Computed values

| formula | space group | case | functional | remark | result |
|---|---|---|---|---|---|
| LiAlSi | P4/nmm | Cd-on-Al substitution (CdAl), 12.5% Cd doping | RPBE+D3 | - | density of electronic states g(E) within roughly 0.4 eV on either side of the Fermi level 0.183 states/eV per atom |
| Ti3TaSi8 | Amm2 | Sb substituting for Si (next to 4 Si, 1 Ta and 3 Ti), 12.5% Sb | DFT (r2SCAN) | - | density of electronic states g(E) within roughly 0.4 eV on either side of the Fermi level 0.449 states/eV per atom |
| LiNS$_3$ | R$\bar{3}$c | - | revPBE+D3(BJ) | - | density of electronic states g(E) within roughly 0.4 eV on either side of the Fermi level 0.206 states/eV per atom |
| Pt6LiPd3 | Pm | - | DFT (LDA) | - | density of electronic states g(E) within roughly 0.4 eV on either side of the Fermi level 1.169 states/eV per atom |
| ordered Hf$_{1.5}$Ti$_{1.5}$CN$_2$ | Cm | neutral missing Hf atom (VHf) (next to 3 C and 3 N), 36-atom supercell | optB88-vdW | - | density of electronic states g(E) within roughly 0.4 eV on either side of the Fermi level 0.248 states/eV per atom |
| ordered Sn$_{0.25}$Ge$_{0.75}$ | P3m1 | Ga-on-Ge substitution (GaGe) (next to 4 Ge), 1 out of 27 | DFT-PBEsol | - | density of electronic states g(E) within roughly 0.4 eV on either side of the Fermi level 0.121 states/eV per atom |
| MgSnAs$_2$ | R3m | - | DFT-PBEsol | - | density of electronic states g(E) within roughly 0.4 eV on either side of the Fermi level 0.130 states/eV per atom |
| MgRuSn$_4$ | I4/mcm | Fe-on-Ru substitution (FeRu), 1 out of 4 | DFT-PBEsol | doubtful: the average over energy may be far from the value at the Fermi level itself, and can even change the other way | density of electronic states g(E) within roughly 0.4 eV on either side of the Fermi level 0.240 states/eV per atom |
| Al$_2$Cu | P$\bar{3}$m1 | Co-on-Cu substitution (CoCu), 1 out of 9 | DFT-PBEsol | doubtful | density of electronic states g(E) within roughly 0.4 eV on either side of the Fermi level 0.310 states/eV per atom |
| HfTa$_3$C$_4$ | P$\bar{4}$3m | - | MS2 | - | density of electronic states g(E) within roughly 0.4 eV on either side of the Fermi level 0.321 states/eV per atom |
| In$_2$TeP | R$\bar{3}$m | Cl-on-P substitution (ClP), 1 out of 7 | DFT (LDA) | - | density of electronic states g(E) within roughly 0.4 eV on either side of the Fermi level 0.258 states/eV per atom |
| ZrTi$_2$N$_3$ | P$\bar{3}$m1 | neutral B interstitial ($\mathrm{B_{i}}$), 24-atom supercell | DFT (LDA) | - | density of electronic states g(E) within roughly 0.4 eV on either side of the Fermi level 0.373 states/eV per atom |
| WMoIrCu$_5$ | Amm2 | - | DFT-PBEsol | - | density of electronic states g(E) within roughly 0.4 eV on either side of the Fermi level 0.689 states/eV per atom |
| ZrWN$_2$ | P$\bar{6}$m2 | As-on-N substitution (AsN) (next to 3 W and 2 Zr), 1 out of 16 | LAK | - | density of electronic states g(E) within roughly 0.4 eV on either side of the Fermi level 0.427 states/eV per atom |
| NaScBi$_2$Sb$_2$ | Amm2 | Pb-on-Bi substitution (PbBi) (8-fold site), 10% Pb doping | DFT-PBE | - | density of electronic states g(E) within roughly 0.4 eV on either side of the Fermi level 0.386 states/eV per atom |
| PtSiCSn | R3m | As substituting for Sn (3-fold site), 12.5% As | DFT (LDA) | - | density of electronic states g(E) within roughly 0.4 eV on either side of the Fermi level 0.251 states/eV per atom |
| Ga2AlN2P | P3m1 | Cd substituting for Al (3-fold site), 1 in 6 | DFT-PBE | - | density of electronic states g(E) within roughly 0.4 eV on either side of the Fermi level 0.062 states/eV per atom |
| Fe$_2$Ni$_2$AuCu | Pm | Zn-on-Au substitution (ZnAu), 16.7% Zn doping | DFT (r2SCAN) | - | density of electronic states g(E) within roughly 0.4 eV on either side of the Fermi level 0.763 states/eV per atom; DOS spin polarization near E$_F$ -59.63 %; M$_{tot}$ per cell 43.55 μ_B; largest local magnetic moment (spin contribution) 3.035 μ_B |
| ordered Hf$_{0.5}$Zr$_{0.5}$S$_{1.5}$Te$_{0.5}$ | P3m1 | neutral missing S atom (VS) (site 2 of 3), 24-atom supercell | PBE+D3(BJ) | - | density of electronic states g(E) within roughly 0.4 eV on either side of the Fermi level 0.361 states/eV per atom |
| Si5C3 | P1 | - | SCAN | - | density of electronic states g(E) within roughly 0.4 eV on either side of the Fermi level 0.099 states/eV per atom |
| TaNb2C3 | P2/m | neutral Nb vacancy (site 3 of 3), 24-atom cell | DFT-PBEsol | - | density of electronic states g(E) within roughly 0.4 eV on either side of the Fermi level 0.310 states/eV per atom |
| Sc5Ta5Ge6 | Pm | neutral Ta vacancy (site 1 of 4), 32-atom cell | DFT-PBE | - | density of electronic states g(E) within roughly 0.4 eV on either side of the Fermi level 0.642 states/eV per atom |
| Si6C5Ge | Cm | As substituting for C (site 3 of 5), 1 in 15 | DFT (r2SCAN) | - | density of electronic states g(E) within roughly 0.4 eV on either side of the Fermi level 0.135 states/eV per atom |
| lacunar spinel GaNb$_4$Se$_8$ | - | neutral missing Se atom (VSe) (4-fold site), 26-atom supercell | GFN1-xTB (tight binding) | - | density of electronic states g(E) within roughly 0.4 eV on either side of the Fermi level 0.970 states/eV per atom |